First-principles data

Crystal & Space group & System & Theory & Result \\
\hline
orthorhombic BaNi$_2$Si & Pmmn, no. 59 & - & HSE06 & average DOS within approximately ±0.2 eV of the Fermi level 0.293 states/eV per atom \\
orthorhombic HfZr$_3$NbN$_5$ & Imm2, no. 44 & shear strain of +6.75% between the [001] and [010] directions & MS2 & average DOS within approximately ±0.2 eV of the Fermi level 0.364 states/eV per atom \\
tetragonal TiNi$_6$Ge & P4/mmm, no. 123 & - & PBEsol & average DOS within approximately ±0.2 eV of the Fermi level 0.436 states/eV per atom; Hill shear modulus 102.8 GPa; E$_{Hill}$ 266.3 GPa; second-order elastic constant C$_{11}$ 313.9 GPa; second-order elastic constant C$_{12}$ 167.4 GPa; second-order elastic constant C$_{13}$ 172.5 GPa \\
La2Ir & R-3m & - & LDA & average DOS within approximately ±0.2 eV of the Fermi level 1.020 states/eV per atom; mean magnitude of the group velocity on the Fermi surface 3.959 10⁵ m/s \\